Computed values

We ran r²SCAN with HSE06 band edges on bismuth at the aluminum position in Al₂MgO₄ spinel (space group Fd3̄m) (atoms exchanged with reservoirs of the pure elements) (remark: not checked against measurements) and found that its formation energy with Fermi level in mid gap is 8.38 eV and its most stable charge with Fermi level in mid gap is 0.00 e. When interstitial Ar in ZnTe (space group F-43m) (with the pure elements as reservoirs) is calculated with rev-vdW-DF2 with HSE06 band edges (remark: a lower state may be missing; not checked against measurements), the formation energy with Fermi level in mid gap is 2.82 eV and the most stable charge with Fermi level in mid gap is 0.00 e. We ran rev-vdW-DF2 with HSE06 band edges on cadmium-site molybdenum (Mo_Cd) in cubic ordered Mg0.75Cd0.25Te (space group No. 215) (ordered alloy, chemical potentials referenced to the elemental phases) (remark: not checked against measurements) and found that its formation energy with Fermi level in mid gap is 3.70 eV and its most stable charge with Fermi level in mid gap is 1 e. When aluminum-site cerium (Ce_Al) in monoclinic ordered Ga0.125Al0.875N (space group No. 8) (chemically ordered alloy, 4b position with a first shell of 4 N at a mean radius of 1.89 Å, each μ fixed at its elemental-phase value) is calculated with DFT-HSE06 (remark: a hybrid suits this metal reservoir poorly; not checked against measurements), the formation energy with Fermi level in mid gap is 2.15 eV, the most stable charge with Fermi level in mid gap is 0.00 e, the formation energy with Fermi level at valence band top (charge +1) is -0.41 eV and the formation energy with Fermi level at valence band top (charge 0) is 2.15 eV. When bismuth-site ruthenium (Ru_Bi) in rhombohedral dibismuth tritelluride (space group No. 166) (chemical potentials referenced to the elemental phases) is calculated with rev-vdW-DF2 with HSE06 band edges (remark: not checked against measurements), the formation energy with Fermi level in mid gap is 1.55 eV and the most stable charge with Fermi level in mid gap is -1 e. We ran r²SCAN+rVV10 with HSE06 band edges on manganese in an interstitial position (Mn_i) in gallium(III) antimonide (chemical potentials referenced to the elemental phases) (remark: an unsure finite-size correction; a lower state may be missing; not checked against measurements) and found that its formation energy with Fermi level in mid gap is 1.63 eV and its most stable charge with Fermi level in mid gap is 2 e. When molybdenum-site gold (Au_Mo) in α-molybdic anhydride (space group No. 62) (chemical potentials referenced to the elemental phases) is calculated with DFT-HSE06 (remark: a hybrid suits this metal reservoir poorly; not checked against measurements), the formation energy with Fermi level in mid gap is 10.38 eV, the most stable charge with Fermi level in mid gap is 0.00 e, the formation energy with Fermi level at valence band top (charge +1) is 9.32 eV, the formation energy with Fermi level at valence band top (charge 0) is 10.38 eV, the formation energy with Fermi level at valence band top (charge -3) is 18.01 eV and the formation energy with Fermi level at valence band top (charge -4) is 21.03 eV. When Ga on Cd's site in zinc-blende CdTe (space group F-43m) (with the pure elements as reservoirs) is calculated with DFT-HSE06 (remark: not checked against measurements), the formation energy with Fermi level in mid gap is 0.33 eV, the most stable charge with Fermi level in mid gap is 1 e and the formation energy with Fermi level at valence band top (charge +1) is -0.46 eV. When H on Te's site in Bi3SbTe6 (space group R-3m) (an ordered alloy, on the 6c site with 3 Bi neighbours at a mean 3.07 Å, with the pure elements as reservoirs) is calculated with rev-vdW-DF2 with HSE06 band edges (remark: not checked against measurements), the formation energy with Fermi level in mid gap is 1.84 eV and the most stable charge with Fermi level in mid gap is 1 e. We ran rev-vdW-DF2 with HSE06 band edges on aluminum-site tungsten (W_Al) in tetragonal ordered In0.5Al0.5P (space group No. 115) (chemical potentials referenced to the elemental phases) (remark: not checked against measurements) and found that its formation energy with Fermi level in mid gap is 3.59 eV and its most stable charge with Fermi level in mid gap is 1 e. When potassium in an interstitial position (K_i) in orthorhombic diantimony triselenide (chemical potentials referenced to the elemental phases) is calculated with r²SCAN+rVV10 with HSE06 band edges (remark: a lower state may be missing; not converged with the cell's size; not checked against measurements), the formation energy with Fermi level in mid gap is -1.20 eV and the most stable charge with Fermi level in mid gap is 1 e. When argon in an interstitial position (Ar_i) in Aurivillius-phase strontium bismuth tantalum oxide (space group No. 36) (chemical potentials referenced to the elemental phases) is calculated with rev-vdW-DF2 with HSE06 band edges (remark: a lower state may be missing; not checked against measurements), the formation energy with Fermi level in mid gap is 3.79 eV and the most stable charge with Fermi level in mid gap is 0.00 e. We ran DFT-HSE06 on magnesium-site lead (Pb_Mg) in orthorhombic ordered Mg0.5Zn0.5O (space group No. 26) (ordered alloy, chemical potentials referenced to the elemental phases) (remark: not checked against measurements) and found that its formation energy with Fermi level in mid gap is 4.75 eV, its most stable charge with Fermi level in mid gap is 1 e, its formation energy with Fermi level at valence band top (charge +2) is 1.30 eV, its formation energy with Fermi level at valence band top (charge +1) is 2.82 eV and its formation energy with Fermi level at valence band top (charge 0) is 4.82 eV. When lithium in an interstitial position (Li_i) in luzonite Ga0.75Al0.25As (space group No. 215) (ordered alloy, chemical potentials referenced to the elemental phases) is calculated with rev-vdW-DF2 with HSE06 band edges (remark: a lower state may be missing; not checked against measurements), the formation energy with Fermi level in mid gap is -0.34 eV and the most stable charge with Fermi level in mid gap is 1 e. When indium-site barium (Ba_In) in cubic ordered In0.25Al0.75As (space group No. 215) (ordered alloy, chemical potentials referenced to the elemental phases) is calculated with r²SCAN with HSE06 band edges (remark: not checked against measurements), the formation energy with Fermi level in mid gap is 1.28 eV and the most stable charge with Fermi level in mid gap is -1 e. We ran r²SCAN with HSE06 band edges + a polaron self-interaction correction on gallium-site potassium (K_Ga) in cubic ordered Ga0.25Al0.75P (space group No. 215) (ordered alloy, chemical potentials referenced to the elemental phases) (remark: not converged with the cell's size; not checked against measurements) and found that its formation energy with Fermi level in mid gap is 4.05 eV and its most stable charge with Fermi level in mid gap is -1 e.